DFT results

formula; symmetry; system; functional; remark; result
a-TiO₂; -; one H2 molecule, deepest energy well in a single cell, centered 2.57 Å from the closest atom of the undisturbed matrix, with a closest contact of 2.33 Å between H and O; PBE0-D3(BJ) on r2SCAN+rVV10 geometries; "not checked against measurements; a learned potential made the glass"; E_sol (vs. free gas, < 0 if bound) -0.06 eV
molybdenum monocarbide; #187; Cu at the Mo position; RPBE on r2SCAN geometries; not checked against measurements; dissolution energy of Cu with elemental bulk Cu and Mo as reference states 3.94 eV
niobium diboride; #191; Cu at the Nb position; RPBE on r2SCAN geometries; not checked against measurements; dissolution energy of Cu with elemental bulk Cu and Nb as reference states 2.65 eV
titanium interstitial in amorphous TaC; -; relaxed from the largest voids, site-averaged; r²SCAN; "not checked against measurements; a learned potential made the glass; the glass settled further at some sites"; solution energy relative to bulk Ti -2.15 eV